Relaxed structures from a DFT study of Ge on Ga's site at the threading edge (a-type) dislocation in GaN (P63mc)

They can include metastable forms and reference structures, such as a clean host or a free molecule. Learned potentials proposed many of the starting structures, and made any amorphous part.

The defect in the dipole's cell (Ga339GeN340, charge -1), relaxed in r2SCAN:
680
Lattice="27.1075 0 -0.0001 1.6682 27.6389 -0.0003 0 0 10.3674" pbc="T T T"
Ga 19.434 0.15 -0.001
Ga 16.054 0.319 0
Ga 2.513 0.544 -0.001
Ga 12.652 0.539 0
Ga 5.909 0.703 0
Ga 9.268 0.704 0
Ga 7.596 3.469 -0.001
Ga 21.29 19.684 0.038
Ga 12.321 20.108 -0.001
Ga 9.203 20.168 -0.001
Ge 20.624 22.146 0.034
Ga 17.284 22.642 0.004
Ga 22.779 24.965 0.003
Ga 19.3 25.138 0.013
N 20.408 22.502 1.839
N 21.16 8.386 1.945
N 24.292 8.409 1.945
N 18.037 8.451 1.945
N 27.404 8.524 1.944
N 14.949 8.595 1.944
N 3.336 8.74 1.937
N 11.935 8.808 1.934
N 6.164 9.147 1.891
N 9.119 9.193 1.885
N 19.648 11.207 1.936
N 22.708 11.173 1.935
N 25.76 11.257 1.936
N 16.618 11.35 1.938
N 1.657 11.461 1.936
N 13.627 11.553 1.936
N 4.59 11.774 1.923
N 10.693 11.827 1.921
N 7.636 11.922 1.917
N 21.189 13.955 1.923
N 24.218 13.982 1.924
N 18.186 14.102 1.929
N 27.207 14.185 1.932
N 15.205 14.312 1.935
N 3.063 14.46 1.933
N 12.229 14.528 1.933
N 6.101 14.625 1.931
N 9.183 14.645 1.931
N 22.71 16.677 1.896
N 19.733 16.831 1.913
N 25.675 16.888 1.921
N 16.77 17.073 1.931
N 1.527 17.174 1.934
N 4.563 17.345 1.937
N 13.774 17.261 1.936
N 7.644 17.413 1.939
N 10.728 17.384 1.939
N 24.12 19.538 1.885
N 21.322 19.584 1.926
N 18.4 19.815 1.914
N 27.024 19.88 1.928
N 15.39 19.99 1.937
N 2.967 20.056 1.939
N 12.316 20.116 1.943
N 6.074 20.152 1.943
N 9.201 20.172 1.944
N 24.977 22.47 1.941
N 28.25 22.69 1.946
N 4.383 22.832 1.95
N 19.44 0.145 1.969
N 22.786 0.139 1.966
N 16.038 0.321 1.964
N 26.206 0.316 1.962
N 2.512 0.511 1.962
N 12.647 0.514 1.965
N 5.907 0.682 1.968
N 9.264 0.686 1.969
N 17.816 2.923 1.963
N 21.125 2.867 1.96
N 24.44 2.907 1.961
N 0.712 3.057 1.961
N 14.454 3.081 1.962
N 4.132 3.256 1.966
N 11.049 3.282 1.967
N 7.594 3.46 1.98
N 19.517 5.628 1.955
N 22.764 5.614 1.955
N 16.256 5.719 1.958
N 26.035 5.681 1.957
N 2.257 5.838 1.961
N 12.942 5.888 1.961
N 5.677 6.109 1.973
N 9.529 6.163 1.972
N 17.266 22.631 1.957
N 14.048 22.797 1.951
N 7.613 22.903 1.952
N 10.832 22.891 1.952
N 22.777 24.964 1.976
N 19.265 25.213 1.97
N 26.283 25.212 1.963
N 2.583 25.42 1.957
N 15.883 25.397 1.96
N 5.933 25.572 1.959
N 9.242 25.624 1.96
N 12.546 25.561 1.96
Ga 22.662 18.48 2.529
Ga 19.823 18.687 2.53
Ga 18.872 21.615 2.531
Ga 20.918 24.164 2.545
Ga 19.462 1.998 2.59
Ga 22.783 1.995 2.588
Ga 16.099 2.153 2.591
Ga 26.16 2.151 2.591
Ga 2.46 2.344 2.594
Ga 12.712 2.351 2.594
Ga 5.893 2.535 2.598
Ga 9.295 2.542 2.597
Ga 21.136 4.712 2.589
Ga 17.866 4.767 2.589
Ga 24.411 4.752 2.589
Ga 0.627 4.889 2.591
Ga 14.558 4.915 2.59
Ga 4.021 5.086 2.597
Ga 11.174 5.118 2.595
Ga 7.585 5.32 2.635
Ga 19.579 7.471 2.59
Ga 22.733 7.457 2.59
Ga 25.886 7.521 2.591
Ga 16.443 7.559 2.591
Ga 1.902 7.66 2.593
Ga 13.349 7.71 2.592
Ga 4.934 7.871 2.595
Ga 10.347 7.917 2.592
Ga 21.168 10.224 2.588
Ga 24.257 10.246 2.589
Ga 18.093 10.292 2.589
Ga 15.057 10.439 2.589
Ga 27.323 10.363 2.59
Ga 3.228 10.578 2.588
Ga 12.064 10.647 2.586
Ga 6.147 10.94 2.588
Ga 9.146 10.976 2.586
Ga 19.651 13.04 2.582
Ga 22.708 13.002 2.582
Ga 25.762 13.087 2.585
Ga 16.639 13.193 2.584
Ga 1.659 13.299 2.587
Ga 13.653 13.397 2.585
Ga 4.623 13.587 2.589
Ga 10.679 13.636 2.589
Ga 7.647 13.719 2.589
Ga 21.183 15.776 2.568
Ga 24.233 15.798 2.574
Ga 18.194 15.943 2.571
Ga 27.228 16.016 2.584
Ga 15.22 16.158 2.583
Ga 3.089 16.288 2.588
Ga 6.119 16.442 2.59
Ga 12.223 16.355 2.588
Ga 9.181 16.462 2.59
Ga 25.656 18.699 2.582
Ga 16.856 18.919 2.578
Ga 1.49 19.008 2.585
Ga 13.825 19.096 2.586
Ga 4.543 19.173 2.589
Ga 7.643 19.24 2.59
Ga 10.748 19.212 2.589
Ga 26.715 21.687 2.581
Ga 15.622 21.815 2.578
Ga 2.804 21.879 2.584
Ga 12.42 21.946 2.586
Ga 6.016 21.982 2.587
Ga 9.221 22.003 2.588
Ga 24.606 24.27 2.59
Ga 17.526 24.444 2.578
Ga 28.044 24.506 2.585
Ga 14.178 24.626 2.585
Ga 4.294 24.661 2.587
Ga 7.599 24.737 2.588
Ga 10.881 24.726 2.588
Ga 22.77 26.853 2.585
Ga 19.362 27.028 2.585
Ga 26.204 27.045 2.588
Ga 2.516 27.248 2.59
Ga 15.969 27.225 2.59
Ga 5.909 27.411 2.591
Ga 12.592 27.401 2.59
Ga 9.255 27.468 2.591
Ga 7.655 8.437 2.716
Ga 23.734 21.2 2.67
N 21.138 4.726 4.548
N 17.869 4.782 4.549
N 24.412 4.77 4.548
N 0.624 4.914 4.549
N 14.564 4.933 4.55
N 19.581 7.468 4.538
N 22.733 7.456 4.538
N 25.882 7.519 4.536
N 16.451 7.552 4.536
N 1.887 7.653 4.532
N 13.371 7.695 4.531
N 4.904 7.848 4.523
N 10.386 7.888 4.519
N 7.661 8.145 4.51
N 21.168 10.21 4.53
N 24.263 10.233 4.531
N 18.087 10.273 4.531
N 27.333 10.345 4.531
N 15.05 10.416 4.531
N 3.241 10.558 4.527
N 12.056 10.625 4.526
N 6.166 10.896 4.506
N 9.134 10.935 4.502
N 19.641 13.013 4.521
N 22.715 12.98 4.521
N 25.782 13.065 4.523
N 16.62 13.163 4.525
N 1.68 13.277 4.527
N 13.635 13.371 4.528
N 4.643 13.561 4.521
N 10.665 13.612 4.52
N 7.65 13.697 4.517
N 21.18 15.738 4.505
N 24.258 15.766 4.506
N 18.164 15.898 4.511
N 27.245 15.998 4.521
N 15.203 16.131 4.526
N 3.105 16.267 4.527
N 12.209 16.334 4.528
N 6.127 16.426 4.527
N 9.177 16.447 4.528
N 22.724 18.415 4.454
N 19.748 18.595 4.469
N 25.644 18.696 4.509
N 16.846 18.893 4.523
N 1.491 18.991 4.528
N 13.819 19.08 4.532
N 4.546 19.162 4.533
N 7.643 19.232 4.535
N 10.744 19.202 4.535
N 23.548 21.307 4.514
N 18.864 21.598 4.508
N 26.689 21.695 4.537
N 15.629 21.811 4.541
N 2.799 21.883 4.541
N 12.423 21.947 4.544
N 6.015 21.986 4.543
N 9.221 22.006 4.543
N 20.965 24.227 4.528
N 28.041 24.532 4.55
N 4.293 24.682 4.549
N 7.599 24.753 4.55
N 19.46 2.024 4.556
N 22.788 2.023 4.554
N 16.101 2.18 4.554
N 26.163 2.185 4.552
N 2.462 2.379 4.556
N 12.711 2.381 4.558
N 5.894 2.559 4.566
N 9.293 2.564 4.567
N 4.018 5.114 4.559
N 11.179 5.142 4.559
N 7.589 5.33 4.592
N 24.608 24.312 4.557
N 17.53 24.472 4.553
N 14.179 24.644 4.55
N 10.881 24.74 4.55
N 22.776 26.887 4.563
N 19.369 27.061 4.557
N 26.209 27.086 4.554
N 2.518 27.283 4.553
N 15.969 27.256 4.556
N 5.912 27.438 4.556
N 12.59 27.426 4.557
N 9.255 27.489 4.557
Ga 24.056 19.578 5.145
Ga 24.919 22.465 5.148
Ga 19.437 0.168 5.183
Ga 22.788 0.167 5.18
Ga 16.043 0.341 5.188
Ga 26.206 0.35 5.182
Ga 2.512 0.543 5.183
Ga 12.652 0.539 5.184
Ga 5.909 0.702 5.183
Ga 9.268 0.704 5.184
Ga 17.815 2.942 5.181
Ga 21.125 2.884 5.18
Ga 24.441 2.932 5.18
Ga 0.711 3.088 5.181
Ga 14.458 3.103 5.181
Ga 4.133 3.289 5.182
Ga 11.052 3.312 5.181
Ga 7.596 3.469 5.183
Ga 19.519 5.635 5.178
Ga 22.763 5.624 5.178
Ga 16.262 5.726 5.176
Ga 26.031 5.694 5.177
Ga 2.251 5.853 5.174
Ga 12.952 5.896 5.172
Ga 5.68 6.134 5.17
Ga 9.527 6.194 5.168
Ga 18.039 8.443 5.18
Ga 21.16 8.382 5.179
Ga 24.29 8.405 5.18
Ga 27.4 8.515 5.181
Ga 14.956 8.579 5.18
Ga 3.33 8.722 5.181
Ga 11.947 8.786 5.179
Ga 6.2 9.092 5.162
Ga 9.096 9.139 5.157
Ga 19.643 11.195 5.179
Ga 22.709 11.163 5.179
Ga 25.767 11.244 5.18
Ga 16.611 11.332 5.179
Ga 1.668 11.444 5.179
Ga 13.621 11.531 5.177
Ga 4.612 11.747 5.176
Ga 10.678 11.8 5.175
Ga 7.64 11.898 5.174
Ga 21.184 13.939 5.174
Ga 24.226 13.966 5.178
Ga 18.174 14.079 5.176
Ga 27.22 14.171 5.177
Ga 15.195 14.291 5.176
Ga 3.082 14.44 5.179
Ga 12.217 14.508 5.179
Ga 6.111 14.609 5.179
Ga 9.179 14.63 5.179
Ga 22.715 16.652 5.173
Ga 19.715 16.783 5.171
Ga 25.674 16.883 5.17
Ga 16.767 17.052 5.173
Ga 1.535 17.155 5.178
Ga 13.771 17.244 5.18
Ga 4.57 17.332 5.181
Ga 7.646 17.404 5.182
Ga 10.726 17.371 5.182
Ga 18.437 19.783 5.176
Ga 26.999 19.866 5.175
Ga 2.957 20.047 5.181
Ga 15.408 19.974 5.181
Ga 6.072 20.148 5.183
Ga 12.325 20.107 5.183
Ga 9.204 20.168 5.183
Ga 17.301 22.632 5.178
Ga 28.229 22.696 5.171
Ga 4.377 22.842 5.179
Ga 14.07 22.801 5.181
Ga 7.614 22.91 5.181
Ga 10.842 22.896 5.182
Ga 22.775 24.999 5.186
Ga 19.278 25.228 5.194
Ga 26.274 25.245 5.182
Ga 2.578 25.447 5.181
Ga 15.896 25.413 5.183
Ga 5.933 25.592 5.182
Ga 9.246 25.639 5.182
Ga 12.554 25.575 5.182
Ga 21.289 19.257 5.279
Ga 20.387 22.539 5.275
N 26.208 0.317 7.145
N 2.512 0.511 7.146
N 12.649 0.513 7.148
N 17.817 2.921 7.146
N 21.125 2.867 7.144
N 24.44 2.908 7.145
N 0.713 3.057 7.145
N 14.455 3.078 7.147
N 4.132 3.256 7.15
N 19.517 5.628 7.139
N 22.764 5.614 7.139
N 16.257 5.718 7.141
N 26.035 5.681 7.141
N 2.257 5.839 7.145
N 12.943 5.887 7.145
N 21.16 8.386 7.129
N 24.292 8.409 7.129
N 18.038 8.451 7.129
N 27.404 8.525 7.129
N 14.949 8.594 7.128
N 3.336 8.74 7.121
N 11.935 8.807 7.118
N 6.164 9.147 7.075
N 9.119 9.193 7.069
N 19.648 11.208 7.12
N 22.708 11.175 7.119
N 16.618 11.35 7.122
N 25.759 11.259 7.121
N 1.657 11.462 7.12
N 13.627 11.552 7.12
N 4.59 11.774 7.107
N 10.693 11.827 7.105
N 7.636 11.922 7.101
N 21.189 13.958 7.106
N 24.216 13.987 7.11
N 18.185 14.102 7.114
N 27.206 14.187 7.115
N 15.205 14.312 7.118
N 3.063 14.461 7.116
N 12.229 14.528 7.116
N 6.101 14.625 7.115
N 9.183 14.645 7.115
N 22.708 16.694 7.093
N 19.727 16.83 7.099
N 25.672 16.889 7.101
N 16.77 17.07 7.112
N 1.526 17.174 7.118
N 4.563 17.345 7.121
N 13.774 17.262 7.12
N 7.644 17.413 7.122
N 10.728 17.384 7.122
N 21.294 19.547 7.068
N 24.109 19.544 7.058
N 18.4 19.815 7.102
N 27.022 19.882 7.114
N 15.389 19.991 7.12
N 2.966 20.056 7.122
N 12.316 20.116 7.126
N 6.074 20.152 7.127
N 9.201 20.172 7.128
N 20.466 22.45 7.097
N 25.002 22.484 7.101
N 17.28 22.626 7.125
N 28.258 22.693 7.124
N 4.386 22.833 7.132
N 14.053 22.797 7.133
N 7.614 22.903 7.135
N 10.834 22.891 7.135
N 26.287 25.216 7.146
N 2.585 25.421 7.14
N 15.887 25.393 7.143
N 5.934 25.572 7.142
N 9.243 25.624 7.144
N 12.547 25.56 7.143
N 19.44 0.142 7.152
N 22.787 0.139 7.151
N 16.042 0.315 7.151
N 5.908 0.682 7.152
N 9.265 0.686 7.152
N 11.05 3.282 7.151
N 7.594 3.46 7.164
N 5.677 6.11 7.157
N 9.529 6.163 7.156
N 22.78 24.96 7.163
N 19.281 25.197 7.158
Ga 19.461 1.996 7.775
Ga 22.782 1.995 7.773
Ga 16.102 2.149 7.777
Ga 26.16 2.152 7.775
Ga 2.461 2.345 7.778
Ga 12.713 2.35 7.778
Ga 5.893 2.535 7.781
Ga 9.295 2.542 7.781
Ga 21.136 4.711 7.773
Ga 17.867 4.766 7.773
Ga 24.411 4.752 7.773
Ga 0.627 4.89 7.775
Ga 14.559 4.913 7.774
Ga 4.021 5.086 7.781
Ga 11.174 5.117 7.779
Ga 7.586 5.32 7.819
Ga 19.579 7.471 7.774
Ga 22.733 7.457 7.774
Ga 25.886 7.521 7.775
Ga 16.443 7.559 7.775
Ga 1.902 7.66 7.777
Ga 13.35 7.709 7.776
Ga 4.933 7.871 7.778
Ga 10.347 7.917 7.775
Ga 21.168 10.225 7.772
Ga 24.256 10.247 7.773
Ga 18.093 10.292 7.773
Ga 15.057 10.439 7.773
Ga 27.323 10.364 7.774
Ga 3.228 10.578 7.772
Ga 12.064 10.646 7.77
Ga 6.147 10.941 7.772
Ga 9.146 10.976 7.77
Ga 19.652 13.041 7.768
Ga 22.707 13.004 7.768
Ga 25.761 13.09 7.771
Ga 16.638 13.192 7.77
Ga 1.658 13.3 7.77
Ga 13.653 13.397 7.769
Ga 4.622 13.587 7.773
Ga 10.679 13.636 7.773
Ga 7.647 13.719 7.773
Ga 21.182 15.779 7.759
Ga 24.231 15.804 7.767
Ga 18.191 15.94 7.767
Ga 27.226 16.017 7.767
Ga 15.22 16.157 7.767
Ga 3.088 16.288 7.772
Ga 6.119 16.442 7.774
Ga 12.223 16.355 7.773
Ga 9.181 16.462 7.774
Ga 22.666 18.504 7.762
Ga 19.798 18.681 7.766
Ga 25.651 18.699 7.761
Ga 16.849 18.916 7.761
Ga 1.489 19.008 7.77
Ga 13.824 19.097 7.771
Ga 4.543 19.173 7.773
Ga 7.643 19.24 7.773
Ga 10.748 19.212 7.773
Ga 18.869 21.607 7.756
Ga 26.731 21.694 7.765
Ga 15.627 21.815 7.764
Ga 2.809 21.88 7.766
Ga 12.422 21.946 7.769
Ga 6.018 21.982 7.77
Ga 9.222 22.004 7.771
Ga 20.946 24.134 7.792
Ga 24.616 24.273 7.774
Ga 17.529 24.439 7.765
Ga 28.048 24.508 7.769
Ga 14.179 24.625 7.77
Ga 4.295 24.661 7.77
Ga 7.6 24.737 7.772
Ga 10.882 24.725 7.772
Ga 22.77 26.849 7.771
Ga 19.369 27.014 7.782
Ga 26.206 27.048 7.772
Ga 2.517 27.249 7.773
Ga 15.971 27.222 7.775
Ga 5.91 27.411 7.774
Ga 12.593 27.401 7.774
Ga 9.255 27.468 7.775
Ga 7.655 8.437 7.9
Ga 23.812 21.212 7.863
N 19.459 2.013 9.741
N 22.785 2.017 9.739
N 16.106 2.167 9.74
N 26.163 2.187 9.736
N 2.462 2.38 9.74
N 12.712 2.381 9.742
N 21.137 4.723 9.732
N 17.869 4.778 9.733
N 24.411 4.768 9.732
N 0.624 4.915 9.733
N 14.567 4.929 9.734
N 4.018 5.115 9.743
N 11.18 5.142 9.742
N 19.582 7.468 9.722
N 22.732 7.456 9.722
N 25.88 7.52 9.72
N 16.453 7.552 9.72
N 1.886 7.654 9.716
N 13.372 7.694 9.715
N 4.904 7.848 9.707
N 10.386 7.888 9.703
N 7.661 8.146 9.694
N 21.168 10.213 9.714
N 24.261 10.236 9.715
N 18.089 10.276 9.715
N 27.33 10.349 9.715
N 15.053 10.418 9.715
N 3.24 10.558 9.711
N 12.057 10.624 9.71
N 6.166 10.896 9.69
N 9.134 10.935 9.686
N 19.645 13.021 9.706
N 22.711 12.988 9.705
N 25.772 13.075 9.708
N 16.627 13.17 9.71
N 1.679 13.277 9.71
N 13.637 13.371 9.712
N 4.642 13.561 9.705
N 10.665 13.611 9.704
N 7.65 13.696 9.701
N 21.178 15.756 9.687
N 24.233 15.798 9.696
N 18.183 15.919 9.703
N 27.244 15.994 9.705
N 15.205 16.129 9.71
N 3.105 16.266 9.71
N 12.21 16.333 9.712
N 6.127 16.425 9.711
N 9.177 16.446 9.711
N 22.658 18.509 9.672
N 19.786 18.652 9.686
N 25.656 18.684 9.688
N 16.83 18.886 9.702
N 1.497 18.989 9.712
N 13.813 19.079 9.716
N 4.548 19.161 9.717
N 7.643 19.231 9.718
N 10.742 19.201 9.719
N 23.692 21.299 9.685
N 18.776 21.624 9.718
N 26.733 21.7 9.722
N 15.606 21.815 9.725
N 2.814 21.883 9.724
N 12.414 21.947 9.726
N 6.019 21.986 9.726
N 9.22 22.006 9.727
N 24.626 24.31 9.742
N 17.518 24.474 9.734
N 28.049 24.535 9.734
N 14.175 24.647 9.734
N 4.296 24.683 9.733
N 10.879 24.741 9.734
N 7.6 24.754 9.733
N 22.771 26.864 9.748
N 19.38 27.012 9.748
N 26.211 27.088 9.737
N 2.52 27.286 9.736
N 15.968 27.257 9.739
N 5.912 27.439 9.739
N 12.589 27.427 9.741
N 9.255 27.49 9.741
N 5.895 2.56 9.75
N 9.293 2.565 9.751
N 7.59 5.33 9.776
N 20.971 24.094 9.766
Ga 6.2 9.092 10.345
Ga 9.096 9.139 10.341
Ga 22.684 16.729 10.345
Ga 24.079 19.569 10.337
Ga 18.414 19.789 10.347
Ga 24.981 22.474 10.349
Ga 22.785 0.158 10.363
Ga 26.207 0.352 10.366
Ga 17.816 2.937 10.364
Ga 21.122 2.879 10.364
Ga 24.44 2.929 10.363
Ga 0.711 3.089 10.365
Ga 14.462 3.097 10.364
Ga 4.133 3.29 10.366
Ga 11.053 3.312 10.364
Ga 19.519 5.634 10.362
Ga 22.762 5.623 10.362
Ga 16.263 5.725 10.36
Ga 26.03 5.694 10.361
Ga 2.25 5.853 10.358
Ga 12.954 5.895 10.355
Ga 5.68 6.134 10.354
Ga 9.528 6.193 10.352
Ga 18.04 8.444 10.363
Ga 21.16 8.384 10.363
Ga 24.289 8.407 10.363
Ga 27.399 8.517 10.365
Ga 14.957 8.58 10.363
Ga 3.33 8.722 10.365
Ga 11.948 8.785 10.362
Ga 19.645 11.201 10.362
Ga 22.708 11.17 10.362
Ga 16.614 11.336 10.362
Ga 25.763 11.251 10.363
Ga 1.667 11.444 10.363
Ga 13.622 11.531 10.361
Ga 4.612 11.747 10.359
Ga 10.679 11.8 10.358
Ga 7.64 11.898 10.357
Ga 21.185 13.959 10.357
Ga 24.215 13.989 10.359
Ga 18.182 14.096 10.358
Ga 27.219 14.17 10.361
Ga 15.197 14.291 10.36
Ga 3.081 14.439 10.362
Ga 12.218 14.507 10.363
Ga 6.111 14.609 10.363
Ga 9.18 14.63 10.363
Ga 19.741 16.85 10.35
Ga 25.673 16.88 10.356
Ga 16.77 17.051 10.357
Ga 1.534 17.154 10.361
Ga 13.772 17.243 10.363
Ga 4.57 17.331 10.365
Ga 7.646 17.403 10.366
Ga 10.726 17.371 10.366
Ga 27.006 19.866 10.355
Ga 2.961 20.047 10.364
Ga 15.401 19.979 10.363
Ga 6.073 20.148 10.366
Ga 28.254 22.7 10.359
Ga 4.384 22.843 10.364
Ga 14.059 22.802 10.364
Ga 7.615 22.911 10.365
Ga 10.838 22.897 10.365
Ga 26.282 25.249 10.366
Ga 15.895 25.415 10.366
Ga 2.582 25.451 10.365
Ga 5.934 25.593 10.365
Ga 9.246 25.64 10.366
Ga 12.552 25.577 10.365
